First-principles data

Rh1 Y3 (100) surface (Pnma), 10.6 Å thick film by r2SCAN => specific surface energy 1.27 J/m²
Cu4 Pt5 (100) surface (I4/mmm), 16.1 Å thick film by MS-B86bl (remark: doubtful: it includes the strain energy of another functional's geometry) => specific surface energy 1.73 J/m²
Ti2Rh6B (Fm-3m), (111) surface, 9.0 Å film by HISS (remark: doubtful: it includes the strain energy of another functional's geometry) => specific surface energy 2.60 J/m²
Sc3 Si2 Zn4 (10-10) surface (P-62m), 5.6 Å thick film by PBEsol => specific surface energy 1.77 J/m²
IrRhCo2 (I-4m2), (100) surface, 5.4 Å film by HSE06 (remark: doubtful: it includes the strain energy of another functional's geometry) => specific surface energy 1.93 J/m²
ordered InP0.5As0.5 (100) surface (Pmn2_1), 10.6 Å thick film by MACE-MPA-0+D3(BJ) (machine-learned potential) => specific surface energy 0.72 J/m²
La1 S3 Y1 (110) surface (P2_1/m), 10.6 Å thick film by r2SCAN => specific surface energy 0.77 J/m²
Cu1 Ni2 Sn4 (10-11) surface (R-3m), 10.7 Å thick film by HISS (remark: doubtful: it includes the strain energy of another functional's geometry) => specific surface energy 0.95 J/m²